Crystal  Space group  Case  Method  Remark  Result
RbLiNb2O6  R3  -  MACE-MPA-0+D3(BJ) (machine-learned potential)  -  enthalpy of formation -2.58 eV atom⁻¹
CdHgTe2  P3m1  -  r²SCAN  -  a 4.640 Å; unit cell dimension c 7.606 Å; ρ 6.653 g/cc; mean nearest-neighbour (NN) spacing 2.843 Å
FeB-type TiSi  Pnma  [100] axis strained uniaxially by -2.4%  LDA  -  near-Fermi-level density of states (DOS, window half-width ≈ 0.2 eV) 0.289 states/eV per atom; strain energy 5.043 meV per atom; uniaxial stress (tension positive) -4.582 GPa
LiMg6CrO8  P4/mmm  -  GGA-PBE  doubtful: the gap is so narrow that the bands may be inverted  directionally averaged hole effective mass (harmonic mean) 3.898 mₑ